Calculated properties

compound, symmetry, functional, remark, result
iron(II) dithionate, P-1, r2SCAN+U, -, magnetic moment 0.00 Bohr magnetons per atom
Ca2O8Ti3, C2/m, HSEsol, without LO-TO splitting, highest phonon wavenumber at q = 0 (without LO–TO splitting) 721 1/cm